low quartz (silica), Si-site vacancy adjacent to a C-for-Si substitution (VSi–CSi), charge -4, C1 symmetry, local vibrational mode: the 2nd highest of 2; DFT (r2SCAN) (remark: its lab check passed, but had no case like this; the structure may be metastable in r2SCAN; may lie within the host's longitudinal optical band); harmonic isotope shift ν(¹³C) − ν(¹²C) for substitution of the defect C atom: -21.8 1/cm; ¹⁶O → ¹⁸O isotope shift of the harmonic frequency for an O atom 1.33 Å from the defect C atom: -12.1 1/cm
bare CoSi2(111), ending in a Si-Co-Si trilayer, surface Co atom (bonded to 7 Si, and to Zn of the adsorbate; 0.6 Å below the adsorbate-free surface's top heavy atom; one of 2 alike) beside reacted ZnEt2 (split into C2H5Zn (on Co and Si) and C2H5 (on Si)), coverage 0.91 per nm²; RPBE ΔSCF on r²SCAN+rVV10 geometries (remark: its lab check passed, but had no case like this; its calibration, in a metal, may not carry over; other products may be lower); Co 2p3/2 BE (vs. E_F, one-point calibration to experiment): 778.32 eV
interstitial O in amorphous InGaZnO4 (cooled at 3 K/ps), at a site where it rests at charge 0 as a peroxide ion, with O bonded to Ga at 1.93 Å, Ga at 1.94 Å, and O bonded to In at 2.25 Å, Zn at 2.38 Å, Fermi level at the conduction band minimum, against ½O2; DFT (r2SCAN) (remark: a learned potential made the glass; not checked against measurements, and a related check on crystals missed; a single hole may be bound too weakly; one site in one model); formation energy at charge -1: 0.15 eV
hydroxylated (001) surface of anatase TiO₂ with 4.7 terminal OH groups per nm², N atom (in C6H6N; bonded to H and C, and to Ti of the surface) of the adsorbed product of the step OH* + aniline → NHPh* + H2O, adsorption density 0.78 nm⁻²; r²SCAN ΔSCF on r²SCAN+rVV10 geometries (remark: the real surface's full reconstruction is left out; the product may have lower forms); N 1s binding energy (referenced to the vacuum level of the adsorbate-free surface, calibrated to one measured line): 402.97 eV